DFT results

BiSb3P4S4 in P1
functional: r2SCAN+D3(BJ)
mean electron mass: 0.32 electron masses

Y2Sb4O8BrCl in I4/mmm
functional: TPSS
mean electron mass: 0.25 electron masses

Ga5N2P2As in Imm2
functional: DFT-PBEsol
mean electron mass: 0.07 electron masses

SnGe2SiSe8 in P2
functional: DFT-r2SCAN
mean electron mass: 0.80 electron masses

W5S7Se3 in Cm, freestanding sheet, 1 ML
functional: r2SCAN+D3(BJ)
mean electron mass: 0.31 electron masses

GeO in Imm2, sheet, 2 layers
functional: DFT-HSE06
mean electron mass: 3.58 electron masses

K2H2SeS in P1
functional: DFT-PBEsol
mean electron mass: 0.48 electron masses

CrPO5 in P4/n
functional: rVV10
mean electron mass: 2.37 electron masses

Rb5CuSb2 in R-3m
functional: DFT-r2SCAN
mean electron mass: 0.21 electron masses

Al5P2Sb3 in Imm2
functional: r2SCAN+SOC
mean electron mass: 0.36 electron masses

NaBa2Sr2Ta3O12 in Fmmm
functional: DFT-r2SCAN
mean electron mass: 0.80 electron masses

K5AuI4 in I4/mmm
functional: DFT-HSE06
mean electron mass: 0.62 electron masses

Sc2O2ClBr in Pmm2, freestanding sheet, 1 ML
functional: rVV10
mean electron mass: 1.21 electron masses

Nb4Co4SiGe3 in P-43m
functional: DFT-r2SCAN
mean electron mass: 0.26 electron masses

BaAl2S4 in I422
functional: r2SCAN+D4
mean electron mass: 0.64 electron masses

Rb5Cl4I in I4/mmm
functional: DFT-PBEsol
mean electron mass: 0.41 electron masses